{"compound": "Pd1 Sb1 Te1", "space_group": "P2₁/c", "method": "r2SCAN+rVV10", "V_zz(Pd) [×10²¹ V/m²]": 2.23, "EFG asymmetry (Pd)": 0.82, "magnitude of the Pd quadrupole coupling constant [MHz]": 35.6, "max. NQR freq. (Pd) [MHz]": 9.70, "V_zz(Sb) [×10²¹ V/m²]": 21.6, "EFG asymmetry (Sb)": 0.26}
{"compound": "La2 Ni3 Si4 Zn1", "space_group": "P-4m2", "method": "DFT (r2SCAN)", "V_zz(La) [×10²¹ V/m²]": 5.89, "EFG asymmetry (La)": 0.54, "magnitude of the La quadrupole coupling constant [MHz]": 29.4, "max. NQR freq. (La) [MHz]": 6.10, "V_zz(Zn) [×10²¹ V/m²]": -2.44, "EFG asymmetry (Zn)": 0.00}
{"compound": "Hf2 Mg1 N6 Sc3", "space_group": "C2/m", "method": "DFT (r2SCAN)", "V_zz(Mg) [×10²¹ V/m²]": 0.17, "EFG asymmetry (Mg)": 0.16, "magnitude of the Mg quadrupole coupling constant [MHz]": 0.817, "max. NQR freq. (Mg) [MHz]": 0.244, "V_zz(Hf) [×10²¹ V/m²]": -3.04, "EFG asymmetry (Hf)": 0.52}
{"compound": "Ge1 Sc1 Se1 Y1", "space_group": "R3m", "method": "DFT (r2SCAN)", "V_zz(Y) [×10²¹ V/m²]": 0.67, "EFG asymmetry (Y)": 0.00, "V_zz(Sc) [×10²¹ V/m²]": 0.27, "EFG asymmetry (Sc)": 0.00, "magnitude of the Sc quadrupole coupling constant [MHz]": 1.44, "max. NQR freq. (Sc) [MHz]": 0.309}
{"compound": "dicalcium germanate", "space_group": "Pnma", "method": "DFT (r2SCAN)", "V_zz(Ge) [×10²¹ V/m²]": -4.07, "EFG asymmetry (Ge)": 0.71, "magnitude of the Ge quadrupole coupling constant [MHz]": 19.3, "max. NQR freq. (Ge) [MHz]": 3.08}
{"compound": "Ba3 In1 N1", "space_group": "P-1", "method": "r2SCAN+rVV10", "V_zz(In) [×10²¹ V/m²]": 8.43, "EFG asymmetry (In)": 0.66, "magnitude of the In quadrupole coupling constant [MHz]": 157, "max. NQR freq. (In) [MHz]": 25.3, "V_zz(N) [×10²¹ V/m²]": 0.58, "EFG asymmetry (N)": 0.46}
{"compound": "Mg1 Ni2 O4", "space_group": "I4₁/amd", "method": "r2SCAN+U", "V_zz(Mg) [×10²¹ V/m²]": -0.59, "EFG asymmetry (Mg)": 0.00, "magnitude of the Mg quadrupole coupling constant [MHz]": 2.82, "max. NQR freq. (Mg) [MHz]": 0.845, "V_zz(Ni) [×10²¹ V/m²]": -4.79, "EFG asymmetry (Ni)": 0.31}
{"compound": "Bi3 La6 Sb1 Te2", "space_group": "C2/m", "method": "r2SCAN+rVV10", "V_zz(Sb) [×10²¹ V/m²]": 1.52, "EFG asymmetry (Sb)": 0.81, "magnitude of the Sb quadrupole coupling constant [MHz]": 19.9, "max. NQR freq. (Sb) [MHz]": 5.44, "V_zz(Te) [×10²¹ V/m²]": -1.58, "EFG asymmetry (Te)": 0.50}
{"compound": "BaCuGe", "space_group": "P213", "method": "DFT (r2SCAN)", "V_zz(Ba) [×10²¹ V/m²]": -4.47, "EFG asymmetry (Ba)": 0.00, "magnitude of the Ba quadrupole coupling constant [MHz]": 25.5, "max. NQR freq. (Ba) [MHz]": 12.8, "V_zz(Cu) [×10²¹ V/m²]": 5.81, "EFG asymmetry (Cu)": 0.00}
{"compound": "Al1 Ca3 Cu2 Ni6", "space_group": "R-3m", "method": "DFT (r2SCAN)", "V_zz(Ni) [×10²¹ V/m²]": -3.46, "EFG asymmetry (Ni)": 0.26, "magnitude of the Ni quadrupole coupling constant [MHz]": 13.6, "max. NQR freq. (Ni) [MHz]": 6.85, "V_zz(Cu) [×10²¹ V/m²]": -5.41, "EFG asymmetry (Cu)": 0.00}
{"compound": "Al3 Cu1 Ge2 Hf3", "space_group": "P-62m", "method": "DFT (r2SCAN)", "V_zz(Hf) [×10²¹ V/m²]": 4.55, "EFG asymmetry (Hf)": 0.19, "magnitude of the Hf quadrupole coupling constant [MHz]": 371, "max. NQR freq. (Hf) [MHz]": 79.1, "V_zz(Cu) [×10²¹ V/m²]": -2.02, "EFG asymmetry (Cu)": 0.00}
{"compound": "EuY2Se4", "space_group": "Pnma", "method": "r2SCAN+rVV10", "V_zz(Eu) [×10²¹ V/m²]": -2.18, "EFG asymmetry (Eu)": 0.76, "magnitude of the Eu quadrupole coupling constant [MHz]": 47.6, "max. NQR freq. (Eu) [MHz]": 13.1}